{"formula": "hexagonal TaN", "sg": "P-62m, no. 189", "xc": "DFT-PBEsol", "formation energy per atom [eV per atom]": -1.36, "experimental value": "TaN (B35 type, P6/mmm): formation enthalpy -59 kcal/mol, or -1.28 eV/atom (298 K)"}
{"formula": "orthorhombic AgNaTa2O6", "sg": "Amm2, no. 38", "xc": "r²SCAN+rVV10", "formation energy per atom [eV per atom]": -2.61}
{"formula": "triclinic Pd2Li13", "sg": "P-1, no. 2", "xc": "DFT-HSE06", "remark": "doubtful: it includes the strain energy of another functional's geometry", "formation energy per atom [eV per atom]": -0.18}
{"formula": "triclinic C4H4TlI3N2", "sg": "P-1, no. 2", "xc": "HSE06+D3(BJ)", "remark": "doubtful: it includes the strain energy of another functional's geometry", "formation energy per atom [eV per atom]": -0.16}
{"formula": "tetragonal Y2Mn3RuSi4", "sg": "P-4m2, no. 115", "xc": "DFT-HSE06", "remark": "doubtful", "formation energy per atom [eV per atom]": -0.68}
{"formula": "PtAgF6", "sg": "R-3", "case": "started as P-1", "xc": "SevenNet-l3i5 (machine-learned potential)", "formation energy per atom [eV per atom]": -1.33}
{"formula": "Pd5Ni4", "sg": "Immm", "xc": "SevenNet-0 (machine-learned potential)", "formation energy per atom [eV per atom]": 0.06}
{"formula": "Ta2Sn", "sg": "P63/mmc", "xc": "DFT-r2SCAN", "formation energy per atom [eV per atom]": 0.17}
{"formula": "tetragonal Ni3Co4", "sg": "I4/mmm, no. 139", "xc": "DFT-r2SCAN", "remark": "doubtful: it includes the strain energy of another functional's geometry", "formation energy per atom [eV per atom]": 0.08}
{"formula": "ScMnF5", "sg": "C2/c", "xc": "DFT-PBEsol", "formation energy per atom [eV per atom]": -3.19}
{"formula": "hexagonal Zr4PbC2Se", "sg": "P-6m2, no. 187", "xc": "DFT-PBEsol", "formation energy per atom [eV per atom]": -1.05}
{"formula": "alpha-P3N5", "sg": "C2/c, no. 15", "xc": "PBEsol+D3", "remark": "doubtful: it includes the strain energy of another functional's geometry", "formation energy per atom [eV per atom]": -0.40, "experimental value": "P3N5 (phase not stated): formation enthalpy -71.4 kcal/mol (298 K)"}
{"formula": "hexagonal FeNiSi", "sg": "P6_3/mmc, no. 194", "xc": "PET-OMat-S (machine-learned potential)", "formation energy per atom [eV per atom]": -0.38}
{"formula": "orthorhombic Li2PbPH", "sg": "Cmcm, no. 63", "xc": "SevenNet-0 (machine-learned potential)", "remark": "doubtful: it relaxed to a cell whose proportions differ from the given one's by over 8%", "formation energy per atom [eV per atom]": -0.23}
{"formula": "cubic ZrCu4Cd", "sg": "F-43m, no. 216", "xc": "r²SCAN-L", "formation energy per atom [eV per atom]": -0.15}
{"formula": "hexagonal MnNbGaC", "sg": "P-6m2, no. 187", "xc": "DFT-PBEsol", "formation energy per atom [eV per atom]": -0.36}